We ran DFT (r2SCAN) on Au$_{2}$Ag$_{7}$Ga$_{2}$ (110) (C2/m, monoclinic) (13.9 Å thick) (remark: doubtful: it includes the strain energy of another functional's geometry) and found that its specific surface energy is 0.80 J/m^2.

We ran MVS on Au-site Ni in Au$_{2}$Zn$_{3}$ (P-3m1, trigonal) (1/18 substitution) and found that its N(E) within ~0.4 eV of E$_{F}$ is 0.341 states/eV per atom.

We ran DFT (r2SCAN) on a neutral Ni antisite on the vanadium site in VNi (P4/nmm, tetragonal) (32-atom simulation cell) and found that its mean outward displacement of first-shell atoms from the defect site is -0.008 angstrom and its maximum host-atom displacement is 0.046 angstrom.

We ran r²SCAN+rVV10 on a 2D slab of TlCrO$_{2}$Cl$_{2}$ (Pmm2, orthorhombic) (1-layer) (remark: doubtful) and found that its E$_{vac}$ − E$_{CBM}$ is 5.65 eV.